Simulation summary

Within PBEsol, In3Ga2Tl2P7 [R3m] is found to have a K0 of 66 GPa.
GaAl4P3As2 [R3m] was studied in MACE-MPA-0 (machine-learned potential), where its K0 equals 87 GPa.
HfMoNb₂ [No. 123] was studied in PET-OMAD-S (machine-learned potential), where its K0 equals 142 GPa.
LaCuGe2 [R-3m] was studied in PBEsol, where its K0 equals 90 GPa.
Within MACE-MPA-0 (machine-learned potential), AuTiZn [No. 194] is found to have a K0 of 128 GPa.
CN₂Ti₃ [No. 71] was studied in PBEsol, where its K0 equals 290 GPa.
Cu₂NaSe₄V [No. 111] was studied in PET-MAD-S 1.6 (machine-learned potential), where its K0 equals 24 GPa.
AsBiSb₂Sc₄ [No. 10] was studied in PET-OMAD-S (machine-learned potential), where its K0 equals 73 GPa.
Br₂CsF₄GeRb [No. 119] was studied in HSE12s, where its K0 equals 13 GPa.
InMg₂Zr [No. 123] was studied in PET-OMat-S (machine-learned potential), where its K0 equals 62 GPa.
Within HSE06, VCoSi [F-43m] is found to have a K0 of 220 GPa.
Within SevenNet-l3i5 (machine-learned potential), ordered SrZr₀.₅Ti₀.₅N₂ [No. 99] is found to have a K0 of 110 GPa.
Within PBEsol, AsBr₂ISr₃ [No. 123] is found to have a K0 of 31 GPa.
Al₂GeMgN₄ [No. 6] was studied in SevenNet-0 (machine-learned potential), where its K0 equals 175 GPa.
Within r²SCAN, Ba₂O₆PSb [No. 225] is found to have a K0 of 156 GPa.
IrRu₇ [No. 187] was studied in PET-OMAD-S (machine-learned potential), where its K0 equals 333 GPa.